First-principles data

compound & space group & case & theory & remark & γ$_{surf}$ [J/m²] \\
\hline
monoclinic CoNiSi$_{2}$ & P2$_{1}$ & (001) surface, thickness t = 4.4 Å & r2SCAN & - & 1.44 \\
Sc2Ni6Si & P-3m1 & (0001) surface, 10.6 Å film & PBEsol & - & 1.81 \\
tetragonal Th$_{2}$Ge & I4/mcm & (101) surface, thickness t = 6.9 Å & SevenNet-0 (machine-learned potential) & - & 0.92 \\
orthorhombic GaB$_{4}$As$_{5}$ & Imm2 & (100) surface, thickness t = 5.2 Å & WC & doubtful: it includes the strain energy of another functional's geometry & 1.25 \\
triclinic Pb$_{5}$Sn$_{2}$S$_{7}$ & P$\bar{1}$ & (010) surface, thickness t = 13.0 Å & SOGGA & doubtful: it includes the strain energy of another functional's geometry & 0.31 \\
rhombohedral MgPd$_{6}$Ga$_{8}$ & R$\bar{3}$ & (10$\bar{1}$1) surface, thickness t = 11.8 Å & PBEsol & - & 1.36 \\
tetragonal Y$_{5}$Bi$_{4}$S & I4/m & (110) surface, thickness t = 20.4 Å & PET-OMat-S (machine-learned potential) & - & 0.69 \\
trigonal La$_{6}$Co$_{2}$Pd & P$\bar{3}$1m & (11$\bar{2}$0) surface, thickness t = 13.9 Å & HSE12s & doubtful: it includes the strain energy of another functional's geometry & 0.80 \\
orthorhombic Mg$_{2}$GeO$_{4}$ (magnesium orthogermanate) & Pbam & (010) surface, thickness t = 9.0 Å & HISS & doubtful: it includes the strain energy of another functional's geometry & 1.41 \\
Ba4SbBiO & I4mm & (100) surface, 10.4 Å film & r²SCAN+D4 & - & 0.61 \\
Zn2GaPN4 & I-4 & (100) surface, 6.7 Å film & r2SCAN & doubtful: the cell's symmetry or starting geometry may have kept it from a lower structure & 3.05 \\
tetragonal ordered Hf$_{0.8}$Zr$_{0.2}$C & I4/m & (110) surface, thickness t = 20.7 Å & PBEsol & - & 2.95 \\